compound & case & method & remark & BE(C 1s) relative to E$_{vac}$ of the surface prior to adsorption (single-line experimental calibration) [eV] \\
\hline
a-SiO$_2$ with CH$_3$ bonded to surface Si at 4.1 groups/nm² & C atom (in C11H20O2; bonded to O and 2 C, and to C of the surface) of reacted 2,2,6,6-tetramethyl-3,5-heptanedione (enol) (turned into C12H23O2 (with CH3 from the slab, on Si)), areal coverage of 0.34 per square nanometer & PBEsol ΔSCF on r²SCAN+rVV10 geometries & its lab check passed, but had no case like this; one small patch, and a learned potential made the glass; other products may be lower & 291.60 \\